Q: What does HSE give for a freestanding sheet of WSe<sub>2</sub> (tungsten selenide) (biaxial strain ε<sub>∥</sub> = +4%)?
A: The CBM depth below vacuum is 4.00 eV.

Q: What does r2SCAN+D3(BJ) give for cubic LaAlO<sub>3</sub> (uniaxial strain ε = -1.5% along [110])?
A: The ΔE vs. the undeformed cell is 2.926 meV/atom and the uniaxial stress (+ tensile, − compressive) is -5.870 GPa.

Q: What does r²SCAN give for Nb2Cr2CN (P4mm) (-0.75% biaxial strain in the (001) plane)?
A: The DOS near E<sub>F</sub> (about ±0.2 eV) is 0.381 states/eV per atom, the ΔE vs. the undeformed cell is 2.674 meV/atom and the average in-plane stress (tensile positive) is -5.220 GPa.

Task: estimate the r²SCAN result for Ti<sub>2</sub>TaVS<sub>8</sub> (titanium tantalum vanadium sulfide) (Cmm2, orthorhombic).
Answer: net magnetic moment μ 0.15 Bohr magnetons per atom

Experimentally, unstrained AlP (zincblende, F-43m) has a static permittivity of 9.8.
Task: estimate the GGA-PBEsol result for zinc-blende AlP (F-43m) (-0.5% biaxial strain in the (110) plane).
Answer: total (electronic + ionic) dielectric constant 10.5

Q: What does r²SCAN give for tetragonal perovskite SrTaNO<sub>2</sub> (ε<sub>biax</sub> = +3% in the (100) plane) (remark: doubtful)?
A: The effective mass of electrons is 0.43 m₀.

Task: estimate the HSE result for Cd<sub>3</sub>PbTe<sub>4</sub> (cadmium lead telluride) (Amm2, orthorhombic).
Answer: computed E<sub>g</sub>^dir 1.538 eV

Task: estimate the GGA-PBE result for NaBiTe<sub>2</sub> (sodium bismuth telluride) (Fdd2, orthorhombic) (remark: doubtful: it includes the strain energy of another functional's geometry).
Answer: ΔE<sub>f</sub> -0.50 eV atom⁻¹

Measurements on RbBr (rocksalt, Fm-3m) at ambient pressure find a band gap of 7.4 eV.
Task: estimate the r²SCAN result for rock-salt RbBr (Fm-3m) (at 3 GPa).
Answer: computed E<sub>g</sub>^dir 5.300 eV

Q: What does PBE+D4 give for In<sub>2</sub>AsSb (P-4m2, tetragonal) (remark: without LO-TO splitting)?
A: The highest phonon wavenumber at q = 0 (without LO–TO splitting) is 200 1/cm.

Task: estimate the GGA-PBE result for Ru<sub>8</sub>GeSi<sub>7</sub> (R3, rhombohedral) (remark: doubtful: the gap is so narrow that the bands may be inverted).
Answer: effective mass of electrons 1.08 m₀

Q: What does GGA-PBE give for half-Heusler TaFeSb (F-43m) (+3% uniaxial strain along [110])?
A: The effective mass of electrons is 0.35 m₀.

Task: estimate the LAK result for ZrHfO4 (P-4m2) (remark: doubtful: it includes the strain energy of another functional's geometry).
Answer: ΔE<sub>f</sub> -3.85 eV atom⁻¹

Task: estimate the r²SCAN result for the Ti-Co compound TiCo (Pm-3m, cubic) (at 8 gigapascals).
Answer: average volume per atom 12.7 Å³/atom

Q: What does PBE+D3(BJ) give for tetragonal SiS<sub>2</sub> (I-42d, tetragonal) (ε<sub>biax</sub> = -1.5% in the (001) plane)?
A: The ΔE vs. the undeformed cell is 0.718 meV/atom and the average in-plane stress (tensile positive) is -0.371 GPa.

Task: estimate the LDA result for HfGeO4 (P-4m2) (at 5 GPa).
Answer: computed E<sub>g</sub>^dir 1.164 eV